- Co2Sn2Si (P-3m1): WC density of states within about 0.2 eV of the Fermi energy 0.626 states/eV per atom
- AlMo₂Sb₃ (P-4m2), in the Nb₂AlSb₃ lattice: HISS density of states within about 0.2 eV of the Fermi energy 0.620 states/eV per atom
- CSnYZr (P-3m1), in the ScZrSnC lattice: DFT-HSE06 density of states within about 0.2 eV of the Fermi energy 0.290 states/eV per atom
- RuMo5Al2 (P-4m2): rev-vdW-DF2 density of states within about 0.2 eV of the Fermi energy 0.586 states/eV per atom
- AlMgNi₂ (P4/mmm): DFT-r2SCAN density of states within about 0.2 eV of the Fermi energy 0.501 states/eV per atom, average Fermi velocity 4.824 10⁵ m/s, polarization-averaged intraband plasma energy 6.226 eV, ab-plane unscreened plasma frequency 5.980 eV, c-axis Drude plasma frequency 6.693 eV, product of resistivity and electron mean free path, averaged over directions 8.106 10⁻¹⁶ Ω m²
- PtSSe₃Zr (P3m1): rVV10 density of states within about 0.2 eV of the Fermi energy 0.126 states/eV per atom
- Au₂SrZn (R-3m): WC density of states within about 0.2 eV of the Fermi energy 0.382 states/eV per atom, average Fermi velocity 8.268 10⁵ m/s
- Zr5WC3 (P3m1): r²SCAN+SOC (remark: doubtful) density of states within about 0.2 eV of the Fermi energy 0.701 states/eV per atom
- NbSSe₃W (P3m1): SOGGA density of states within about 0.2 eV of the Fermi energy 0.508 states/eV per atom
- Be5Ti (P6/mmm), on the lattice of Be5Zr: DFT (LDA) density of states within about 0.2 eV of the Fermi energy 0.341 states/eV per atom
- InNiSn (Imma): AM05 density of states within about 0.2 eV of the Fermi energy 0.476 states/eV per atom
- GaNi₆Si (P4/mmm): DFT-HSE06 (remark: doubtful: the average over energy may be far from the value at the Fermi level itself, and can even change the other way) density of states within about 0.2 eV of the Fermi energy 0.155 states/eV per atom
- Ir₂TaTi₃ (Cmmm): N12 density of states within about 0.2 eV of the Fermi energy 0.605 states/eV per atom
- Al₂Nb (P6/mmm): DFT-HSE06 density of states within about 0.2 eV of the Fermi energy 0.499 states/eV per atom, average Fermi velocity 4.599 10⁵ m/s
- SeTeW (P-3m1): r²SCAN+rVV10 density of states within about 0.2 eV of the Fermi energy 0.343 states/eV per atom
- ZrPt4Sn (F-43m): DFT (LDA) density of states within about 0.2 eV of the Fermi energy 0.514 states/eV per atom, Hill shear modulus 72.72 GPa, VRH Young's modulus 197.2 GPa, elastic stiffness c11 287.9 GPa, elastic stiffness c12 197.2 GPa, elastic stiffness c44 99.84 GPa
- AuPtTi₂ (Cmmm): DFT-PBEsol density of states within about 0.2 eV of the Fermi energy 1.059 states/eV per atom, average Fermi velocity 3.883 10⁵ m/s, Hill shear modulus 80.18 GPa, VRH Young's modulus 211.2 GPa, polarization-averaged intraband plasma energy 5.697 eV, product of resistivity and electron mean free path, averaged over directions 6.814 10⁻¹⁶ Ω m²
- Mg₂Sn₂Sr (I4/mmm): DFT (LDA) density of states within about 0.2 eV of the Fermi energy 0.369 states/eV per atom
- Hg₂Sn₂Sr (I4/mmm): LAK density of states within about 0.2 eV of the Fermi energy 0.248 states/eV per atom
- CuRhScZr (F-43m), under 6 GPa pressure: DFT-HSE06 density of states within about 0.2 eV of the Fermi energy 0.565 states/eV per atom, average Fermi velocity 4.844 10⁵ m/s
- AgCdPtZn (P4mm), in the PtAuAgZn lattice: vdW-DF3-opt2 density of states within about 0.2 eV of the Fermi energy 0.306 states/eV per atom
- AlCo₂Fe₂ (R-3m): DFT-PBEsol density of states within about 0.2 eV of the Fermi energy 0.561 states/eV per atom, degree of spin polarisation around E_F -21.13 %, Hill shear modulus 101.7 GPa, VRH Young's modulus 260.6 GPa, elastic stiffness c11 386.3 GPa, elastic stiffness c12 128.3 GPa
- Sr2PtPd (Fm-3m), on the lattice of Ca2PtPd: OFR2 density of states within about 0.2 eV of the Fermi energy 0.139 states/eV per atom
- CaSr3Zn2 (P4mm), on the lattice of BaSr3Zn2: DFT-HSE06 density of states within about 0.2 eV of the Fermi energy 0.892 states/eV per atom
- BY₅ (R-3m): OFR2 (remark: doubtful: the average over energy may be far from the value at the Fermi level itself, and can even change the other way) density of states within about 0.2 eV of the Fermi energy 1.349 states/eV per atom
- SiSe2F5 (C2/m): HSE06+D3(BJ) density of states within about 0.2 eV of the Fermi energy 0.086 states/eV per atom
- CoFeGaTi (F-43m): WC density of states within about 0.2 eV of the Fermi energy 0.198 states/eV per atom, average Fermi velocity 2.268 10⁵ m/s
- CaIr₂Zr₂ (I4/mmm), ε_biax = +3% in the (001) plane, all other strains zero: DFT-HSE06 density of states within about 0.2 eV of the Fermi energy 0.600 states/eV per atom, energy difference ΔE with respect to the unstrained lattice 32.48 meV per atom, half-trace of the in-plane stress tensor (compression negative) 7.236 GPa
- Cr3Si-type Nb₃Rh, +1% (111) biaxial strain: DFT-HSE06 density of states within about 0.2 eV of the Fermi energy 0.392 states/eV per atom, energy difference ΔE with respect to the unstrained lattice 3.263 meV per atom, half-trace of the in-plane stress tensor (compression negative) 3.128 GPa
- Cu₂Sc₂Zn (Immm): WC density of states within about 0.2 eV of the Fermi energy 0.839 states/eV per atom
- AgAlTi (Immm): DFT-PBEsol density of states within about 0.2 eV of the Fermi energy 0.906 states/eV per atom, Hill shear modulus 56.10 GPa, VRH Young's modulus 145.9 GPa, polarization-averaged intraband plasma energy 3.804 eV, product of resistivity and electron mean free path, averaged over directions 11.20 10⁻¹⁶ Ω m², ν_H 0.301
- AsGeV₆ (Pm-3): HLE17 density of states within about 0.2 eV of the Fermi energy 1.307 states/eV per atom